r2SCAN run on N dangling bond (backed by three Ga) with added H near the interface of Al2SiO5 on GaN(0001), depth 1.2 Å in the GaN, N-polar (000-1) face against Al2SiO5, interface 2 (remark: one site in one model; shallow levels aren't counted; a lower structure may be missing) finished: stable charge with the Fermi level at the VBM of GaN = 1 e, stable charge with the Fermi level at the CBM of GaN = 0.00 e
transition-state theory on rev-vdW-DF2//r2SCAN+rVV10 run on pristine Co(0001), bis(cyclopentadienyl)cobalt adsorbed on a full inhibitor layer of aniline (bound by aniline → C6H6N* + ½ H2; 2.0 per nm²), in-plane cell area 1.47 nm² (remark: not checked against measurements; its electronic state is in doubt; the inhibitors move aside, over an unknown barrier; with estimated vibrations) finished: Arrhenius activation energy of molecular desorption (250 °C) = 0.82 eV, log10 of the rate constant of molecular desorption in s⁻¹ (150 °C) = 6.7, log10 of the rate constant of molecular desorption in s⁻¹ (250 °C) = 8.6, log10 of the rate constant of molecular desorption in s⁻¹ (350 °C) = 9.9